First-principles data

Q: What does r2SCAN give for Ga incorporated on the Si sublattice (site 1 of 2) in MgZnSiO4 (Cm, No. 8) (1 in 4)?
A: The a-axis lattice constant is 10.25 angstrom, the b-axis lattice constant is 6.001 angstrom, the length of lattice vector c is 7.066 angstrom, the mean dopant-site bond length (CN = 4) is 1.864 angstrom and the lattice volume change on a per-atom basis is 2.552 %.